Calculated properties

With PBEsol on rescaled r2SCAN geometries, we obtain for the Mn-C pair (Mn on Ru's site and interstitial C) in Ru (P63/mmc) (96-site supercell, 1.97 Å apart, sharing 4 host neighbours, C beside 5 Ru) (remark: not checked against measurements; the functionals find different magnetic states) a binding energy (positive for attraction) of 0.392 eV.

With RPBE on rescaled r2SCAN geometries, we obtain for the F-F pair (F off-centre on a vacant Mo site) in Mo (Im-3m) (108-site supercell, 2.30 Å apart, on lattice sites 3.15 Å apart, sharing 2 host neighbours, one F beside 4 Mo, one F beside 5 Mo) (remark: the same calculation in r2SCAN missed its lab check on indium's pairs in Cu and Ag; may include binding to the vacancy beside F; the interaction reaches far, so further shells and periodic images may matter) a binding energy (positive for attraction) of 1.401 eV.

Calculations on the substitutional-interstitial Ir-H pair (Ir on the Cu site) in Cu (#225) (supercell size: 108 sites) with PBEsol on rescaled r2SCAN geometries (remark: not checked against measurements) yield a maximum binding energy among the configurations examined (attraction positive) of 0.133 eV.